Simulation summary

We ran SevenNet-l3i5 (machine-learned potential) on TiPt2Al4 [R-3m, No. 166] ((11-20)-plane biaxial strain: +1.5%) and found that its mean atomic volume is 16.1 Å3/atom.
We ran r2SCAN+rVV10 on ordered MoSe0.25Te1.75 [P3m1, No. 156] ((0001)-plane biaxial strain: -2.4%) and found that its εzz (z normal to the (0001) plane) is 1.277 %.
We ran PET-OMat-S (machine-learned potential) on WCoGe [Pnma, No. 62] and found that its Voigt–Reuss–Hill shear modulus is 87.59 GPa, its Young's modulus (Voigt–Reuss–Hill average) is 233.2 GPa, its Poisson's ratio νH in the Hill approximation is 0.331, its longitudinal acoustic velocity (polycrystalline average) is 5.172 km/s, its vt (polycrystal) is 2.598 km/s and its ΘD (elastic) is 364.7 K.
We ran r2SCAN meta-GGA on KLaCl4 [P4/mmm, No. 123] (at the lattice parameters of KLaBr4) and found that its bulk elastic modulus is 13 GPa.
When Ba3NiRu2Ir3As6 [F222, No. 22] is calculated with MACE-MPA-0 (machine-learned potential), the mean atomic volume is 21.9 Å3/atom.
We ran r2SCAN meta-GGA on MnCoPt2Ni2 [P2, No. 3] and found that its D(E) averaged from about 0.4 eV below to about 0.4 eV above EF is 1.030 states/eV per atom and its maximum local spin moment is 3.702 μ_B.
When PtZn8 [I4/mmm, No. 139] is calculated with DFT (PBEsol), the D(E) averaged from about 0.2 eV below to about 0.2 eV above EF is 0.248 states/eV per atom.
When Sc2In2P3F3 [C2, No. 5] is calculated with DFT (PBEsol), the onset energy of strong light absorption (abs. coeff. 10/μm) is 1.471 eV, the reflectance at 589 nm is 36.36 %, the 589 nm refractive index is 3.509, the Im(ñ) at 589 nm is 1.313, the 193 nm refractive index is 1.419 and the Im(ñ) at 193 nm is 1.544.